Calculated properties

We ran PBEsol on monoclinic PbSSe2TeZn3 [Cm] and found that its shear modulus (Hill average) is 17.80 GPa, its Young's modulus (Hill average) is 47.27 GPa, its Poisson's ratio (Hill average) is 0.328, its longitudinal speed of sound in a polycrystal is 3.409 km/s and its transverse speed of sound in a polycrystal is 1.727 km/s. When tetragonal InTiZr4 [P4/mmm] is calculated with MACE-MPA-0 (machine-learned potential), the shear modulus (Hill average) is 31.27 GPa, the Young's modulus (Hill average) is 84.96 GPa, the elastic constant C11 is 146.5 GPa, the elastic constant C12 is 59.38 GPa, the elastic constant C13 is 93.78 GPa and the elastic constant C33 is 114.8 GPa. When tetragonal RuSi2V5 [P-4m2] is calculated with PET-OMAD-S (machine-learned potential), the shear modulus (Hill average) is 118.5 GPa, the Young's modulus (Hill average) is 298.5 GPa, the elastic constant C11 is 368.5 GPa, the elastic constant C12 is 130.7 GPa, the elastic constant C13 is 109.1 GPa and the elastic constant C33 is 426.0 GPa. When rhombohedral AlB2Ga2P5 [R3m] is calculated with PBEsol, the shear modulus (Hill average) is 65.24 GPa, the Young's modulus (Hill average) is 162.0 GPa, the elastic constant C11 is 188.8 GPa, the elastic constant C12 is 53.17 GPa and the elastic constant C13 is 52.10 GPa. When rhombohedral Hf2Y [R-3m] is calculated with MACE-MPA-0 (machine-learned potential), the shear modulus (Hill average) is 39.88 GPa, the Young's modulus (Hill average) is 102.9 GPa, the elastic constant C11 is 136.9 GPa, the elastic constant C12 is 60.52 GPa, the elastic constant C13 is 51.17 GPa and the elastic constant C33 is 136.2 GPa. When Al5P3Sb2 [R3m] is calculated with PET-OMat-S (machine-learned potential), the shear modulus (Hill average) is 34.27 GPa, the Young's modulus (Hill average) is 87.07 GPa, the elastic constant C11 is 109.8 GPa, the elastic constant C12 is 37.18 GPa, the elastic constant C13 is 35.84 GPa and the elastic constant C33 is 132.7 GPa. We ran PBEsol on Sr2ZnS2F2 [P-4m2] and found that its shear modulus (Hill average) is 36.72 GPa, its Young's modulus (Hill average) is 92.79 GPa, its elastic constant C11 is 131.6 GPa, its elastic constant C12 is 27.91 GPa and its elastic constant C13 is 46.13 GPa. We ran PET-OMAD-S+D3(BJ) (machine-learned potential) on tetragonal C5GeSi4 [I-4] and found that its shear modulus (Hill average) is 168.4 GPa, its Young's modulus (Hill average) is 399.9 GPa, its elastic constant C11 is 402.3 GPa, its elastic constant C12 is 99.44 GPa, its elastic constant C13 is 136.9 GPa and its elastic constant C33 is 366.4 GPa. We ran PET-OMat-S (machine-learned potential) on TiIrRhAl [I-4m2] and found that its shear modulus (Hill average) is 95.42 GPa, its Young's modulus (Hill average) is 248.5 GPa, its elastic constant C11 is 308.6 GPa, its elastic constant C12 is 158.6 GPa, its elastic constant C13 is 163.9 GPa and its elastic constant C33 is 292.6 GPa. We ran PET-MAD-S 1.6 (machine-learned potential) on Cs2Y2MgCdSe6 [Amm2] and found that its shear modulus (Hill average) is 16.01 GPa, its Young's modulus (Hill average) is 39.41 GPa, its Poisson's ratio (Hill average) is 0.231, its longitudinal speed of sound in a polycrystal is 3.163 km/s, its transverse speed of sound in a polycrystal is 1.871 km/s and its elastic Debye temperature is 194.6 K. We ran PET-OMat-S (machine-learned potential) on rhombohedral AlCoNi2 [R-3m] and found that its shear modulus (Hill average) is 73.89 GPa, its Young's modulus (Hill average) is 193.3 GPa, its elastic constant C11 is 273.1 GPa, its elastic constant C12 is 119.3 GPa, its elastic constant C13 is 94.08 GPa and its elastic constant C33 is 357.9 GPa. We ran MACE-MPA-0 (machine-learned potential) on monoclinic I4InNa2Tl [P2/m] and found that its shear modulus (Hill average) is 6.27 GPa, its Young's modulus (Hill average) is 16.49 GPa, its Poisson's ratio (Hill average) is 0.315, its longitudinal speed of sound in a polycrystal is 2.256 km/s, its transverse speed of sound in a polycrystal is 1.173 km/s and its elastic Debye temperature is 114.5 K. We ran PBEsol on cubic Cl6FrKTi [F-43m] and found that its shear modulus (Hill average) is 5.63 GPa, its Young's modulus (Hill average) is 14.67 GPa, its elastic constant C11 is 18.59 GPa, its elastic constant C12 is 9.19 GPa and its elastic constant C44 is 6.36 GPa. We ran MACE-MPA-0+D3(BJ) (machine-learned potential) on rhombohedral AuK4P2Rb [R-3m] and found that its shear modulus (Hill average) is 7.97 GPa, its Young's modulus (Hill average) is 21.53 GPa, its elastic constant C11 is 43.22 GPa, its elastic constant C12 is 20.12 GPa, its elastic constant C13 is 9.25 GPa and its elastic constant C33 is 52.40 GPa. When rhombohedral BiRbSe2 [R-3m] is calculated with PET-OMat-S (machine-learned potential), the shear modulus (Hill average) is 18.28 GPa, the Young's modulus (Hill average) is 45.93 GPa, the elastic constant C11 is 58.74 GPa, the elastic constant C12 is 14.79 GPa, the elastic constant C13 is 20.65 GPa and the elastic constant C33 is 52.82 GPa. When tetragonal Ge4Hf4S3Se [I4mm] is calculated with PBEsol, the shear modulus (Hill average) is 87.66 GPa, the Young's modulus (Hill average) is 215.7 GPa, the highest zone-centre vibration of the computed cell is 295.9 cm⁻¹, the energy of mixing from HfGeSe and HfGeS in the P4/nmm structure is 10.47 meV/atom, the Poisson's ratio (Hill average) is 0.230 and the longitudinal speed of sound in a polycrystal is 5.147 km/s. When Mg2Zn3S2SeTe2 [Cm] is calculated with PET-OMat-S (machine-learned potential), the shear modulus (Hill average) is 22.07 GPa, the Young's modulus (Hill average) is 57.44 GPa, the highest zone-centre vibration of the computed cell is 339.2 cm⁻¹, the energy of mixing from Zn5S2SeTe2 and Mg5S2SeTe2 in the Cm structure is 21.54 meV/atom, the Poisson's ratio (Hill average) is 0.301 and the longitudinal speed of sound in a polycrystal is 4.327 km/s. When tetragonal magnesium tin nitride (MgSnN2) [I-42d] is calculated with r²SCAN, the shear modulus (Hill average) is 65.03 GPa, the Young's modulus (Hill average) is 168.2 GPa, the elastic constant C11 is 177.3 GPa, the elastic constant C12 is 108.0 GPa and the elastic constant C13 is 115.7 GPa. When tetragonal BCu2InS4 [I-4] is calculated with PET-OMAD-S (machine-learned potential), the shear modulus (Hill average) is 34.78 GPa, the Young's modulus (Hill average) is 92.72 GPa, the highest zone-centre vibration of the computed cell is 589.3 cm⁻¹, the energy of mixing from CuInS2 and CuBS2 in the I-42d structure is 26.79 meV/atom, the Poisson's ratio (Hill average) is 0.333 and the longitudinal speed of sound in a polycrystal is 5.476 km/s. We ran SevenNet-0 (machine-learned potential) on tetragonal Se3TeY2 [P-4m2] and found that its shear modulus (Hill average) is 17.06 GPa, its Young's modulus (Hill average) is 47.74 GPa, its elastic constant C11 is 113.9 GPa, its elastic constant C12 is 90.41 GPa, its elastic constant C13 is 49.47 GPa and its elastic constant C33 is 112.9 GPa. When chalcopyrite copper thiogallate is calculated with PET-OMAD-S (machine-learned potential), the shear modulus (Hill average) is 33.96 GPa, the Young's modulus (Hill average) is 89.67 GPa, the elastic constant C11 is 110.1 GPa, the elastic constant C12 is 69.49 GPa, the elastic constant C13 is 70.04 GPa and the elastic constant C33 is 109.2 GPa. We ran PET-OMat-S (machine-learned potential) on tetragonal Ir3NiSc4 [I4/mmm] and found that its shear modulus (Hill average) is 57.85 GPa, its Young's modulus (Hill average) is 153.2 GPa, its elastic constant C11 is 229.4 GPa, its elastic constant C12 is 91.79 GPa, its elastic constant C13 is 118.3 GPa and its elastic constant C33 is 191.8 GPa. We ran PBEsol on CdAl2O4 [P-42m] and found that its shear modulus (Hill average) is 37.53 GPa, its Young's modulus (Hill average) is 101.0 GPa, its elastic constant C11 is 135.5 GPa, its elastic constant C12 is 110.1 GPa and its elastic constant C13 is 79.76 GPa. We ran PET-MAD-S 1.6 (machine-learned potential) on triclinic P3SbSiSnZn2 [P1] and found that its shear modulus (Hill average) is 39.58 GPa, its Young's modulus (Hill average) is 99.06 GPa, its highest zone-centre vibration of the computed cell is 430.8 cm⁻¹, its energy of mixing from Zn2SnSiP4 and Zn2SnSiSb4 in the I-4 structure is 38.53 meV/atom, its Poisson's ratio (Hill average) is 0.251 and its longitudinal speed of sound in a polycrystal is 5.138 km/s.